Computed values

Cs2KRbAs6 (space group Fmm2) by r²SCAN => hole mass (harmonic mean over directions) 0.555 m_e
InGa3Al2AsSb5 (space group P1) by PBEsol (remark: doubtful: the gap is so narrow that the bands may be inverted) => hole mass (harmonic mean over directions) 0.054 m_e
BeSeO (space group P213) by PBEsol => hole mass (harmonic mean over directions) 0.731 m_e, highest zone-centre vibration of the computed cell 558.9 cm⁻¹
Ga2Te5 (space group Cmc2_1) by rev-vdW-DF2 (remark: doubtful) => hole mass (harmonic mean over directions) 0.301 m_e
In2Al2Se3Te (space group Pm) by rev-vdW-DF2 => hole mass (harmonic mean over directions) 0.266 m_e, shear modulus (Hill average) 14.89 GPa, Young's modulus (Hill average) 37.16 GPa, highest zone-centre vibration of the computed cell 343.0 cm⁻¹, Poisson's ratio (Hill average) 0.248
InAlGa2P3Sb (space group Pm) by HSE06 => hole mass (harmonic mean over directions) 0.186 m_e, energy of mixing from InGa3P3Sb and InAl3P3Sb in the Pm structure -11.65 meV/atom
SnSe (space group P2_1/m) by r2SCAN+rVV10 => hole mass (harmonic mean over directions) 0.131 m_e [observed: SnSe (orthorhombic, Pnma): hole mass 0.15 m_e (density-of-states)]
AgInP2Se6 (space group P-31c), 2D sheet, 4 layers by r2SCAN+D3(BJ) => hole mass (harmonic mean over directions) 0.610 m_e
Ti6Si2CF6 (space group P-31m) by r2SCAN+D3(BJ) (remark: doubtful) => hole mass (harmonic mean over directions) 0.815 m_e
K4ICl3 (space group Pm-3m) by LAK => hole mass (harmonic mean over directions) 1.327 m_e, energy of mixing from KCl and KI in the Fm-3m structure 58.91 meV/atom
KLiBr2 (space group Cmcm) by mBEEF => hole mass (harmonic mean over directions) 1.467 m_e
Ga5AlN3Sb3 (space group Cm) by TASK => hole mass (harmonic mean over directions) 0.377 m_e
TiSn4S9Se (space group Cm) by r2SCAN+rVV10 => hole mass (harmonic mean over directions) 0.719 m_e
Ca3SbBr3 (space group Pm-3m) by r²SCAN => hole mass (harmonic mean over directions) 0.371 m_e, median energy of the optical transitions 5.597 eV
SnGeSb4Te8 (space group C2/m), sheet, 2 layers by rev-vdW-DF2 => hole mass (harmonic mean over directions) 0.443 m_e
ordered SrS0.8Se0.2 (space group C2/m) by r²SCAN => hole mass (harmonic mean over directions) 0.556 m_e
Rb2Hg3Sn2S8 (space group P-1) by HISS+SOC => hole mass (harmonic mean over directions) 1.332 m_e
NaS (space group I4/mmm) by BLYP (remark: doubtful) => hole mass (harmonic mean over directions) 1.060 m_e
ScSbS3 (space group P21/m) by LDA => hole mass (harmonic mean over directions) 0.606 m_e
Cs4MgAsP (space group R3m) by r²SCAN => hole mass (harmonic mean over directions) 1.646 m_e, shear modulus (Hill average) 4.88 GPa, Young's modulus (Hill average) 12.95 GPa, energy of mixing from Cs4MgAs2 and Cs4MgP2 in the R-3m structure 0.635 meV/atom, Poisson's ratio (Hill average) 0.326, longitudinal speed of sound in a polycrystal 2.398 km/s
ordered WSe0.5Te1.5 (space group P2/m) by r2SCAN+rVV10 => hole mass (harmonic mean over directions) 1.396 m_e
Ca2Ge3O8 (space group C2/m) by r2SCAN+D3(BJ)-ATM (remark: doubtful) => hole mass (harmonic mean over directions) 2.462 m_e
AuInTe2 (space group I-42m) by optPBE-vdW => hole mass (harmonic mean over directions) 0.440 m_e
TiSi2C3 (space group Imm2) by PBEsol (remark: doubtful) => hole mass (harmonic mean over directions) 1.446 m_e
Pb3Ti2SnO9 (space group Cm) by PBEsol => hole mass (harmonic mean over directions) 0.610 m_e
Mg2Ge2PSb2As (space group C2) by GLLB-SC => hole mass (harmonic mean over directions) 0.204 m_e
AlInGe2O7 (space group Imma) by r²SCAN => hole mass (harmonic mean over directions) 1.612 m_e
ScSb3Se4S2 (space group Pm) by r2SCAN+D3(BJ) => hole mass (harmonic mean over directions) 0.385 m_e
GaSiO3 (space group P-31m) by MS-B86bl => hole mass (harmonic mean over directions) 0.589 m_e
GaSe2 (space group P-1), 2D sheet, 4 layers by LDA (remark: doubtful: the gap is so narrow that the bands may be inverted) => hole mass (harmonic mean over directions) 1.033 m_e
In3PAs2 (space group Imm2) by r²SCAN => hole mass (harmonic mean over directions) 0.077 m_e
Hf2ZrS5Te (space group P1) by r2SCAN+D3(BJ) => hole mass (harmonic mean over directions) 0.432 m_e, energy of mixing from Hf3S5Te and Zr3S5Te in the R3 structure 0.343 meV/atom